adsorbate-free Ir(111), surface Ir atom (bonded to 9 Ir, and to Cl of the adsorbate; 0.1 Å above the adsorbate-free surface's top heavy atom; one of 2 alike) beside intact adsorbed ZrCl4, adsorbate coverage of 0.98 per nm² / r²SCAN+rVV10 / shortest Ir–Ir bond: 2.70 angstrom / longest Ir–Ir bond length: 2.78 angstrom / d(Ir–Cl_ads): 2.45 angstrom